Computed values

| compound | system | functional | remark | result |
|---|---|---|---|---|
| SiH3 adsorbed on the Si-terminated (111) face of CoSi2 after preadsorption of 3.6 CO species per nm² | lateral cell area: 1.12 nm² | r2SCAN+rVV10//rev-vdW-DF2 | the same calculation in rev-vdW-DF2 missed its lab check on clean surfaces | formation energy relative to SiH4(g) and H2(g) -0.72 eV; shift in adsorption energy vs. the clean surface (positive if weaker) 0.29 eV |
| Cl interstitial in low-density amorphous InGaZnO4 (5.53 g/cm³) | mean over sites, EF = Ec, versus ½Cl2 | HSE06 (relaxed in HSE06) | a learned potential made the glass; not checked against measurements | defect formation energy E^f[X^q] for q = -1 -1.09 eV |
| H adatom on Ru(0001) precovered with 1.3 C6H6 per nm² | lateral cell area: 1.59 nm² | RPBE//rev-vdW-DF2 | the same calculation in rev-vdW-DF2 missed its lab check on clean surfaces | H2(g)-referenced formation energy -0.43 eV |
| F_i in a-In-Ga-Zn-O (In:Ga:Zn = 4:2:3) | fluoride site at q = -1, F–In bond lengths 2.25, 2.31 and 2.46 Å, EF at the CBM, referenced to ½F2 | HISS | a learned potential made the glass; not checked against measurements; one site in one model | defect formation energy E^f[X^q] for q = -1 -3.75 eV |